First-principles data

compound, symmetry, method, current spin polarization (I_maj − I_min)/(I_maj + I_min) [%], minimum plasma frequency over all directions [eV], ωp (maximum over directions) [eV], resistivity–MFP product [10⁻¹⁶ Ω m²], "resistivity × electron MFP, best axis [10⁻¹⁶ Ω m²]", resistivity–mean free path product along the least favorable axis [10⁻¹⁶ Ω m²]
LaGaAl3, "I4mm, No. 107", DFT (r2SCAN), 0.00, 4.74, 5.68, 13.4, 10.4, 15.7